compound  space group  system  theory  remark  isotropic ¹⁷O hyperfine coupling a [MHz]  axial ¹⁷O hyperfine coupling b (A∥ = a + 2b) [MHz]
monoclinic HfO2  P21/c  Lu on Hf's site next to Zr on Hf's site, charge 0, spin 1/2, about C1 symmetry, nucleus: O with 2 Hf at 2.00 to 2.09 Å and 1 Lu at 2.14 Å, 2.86 Å from the atom with the most spin  r²SCAN on HSE06 geometries  in a test radical the isotropic part was over 25% off the all-electron value  -7.57  -6.91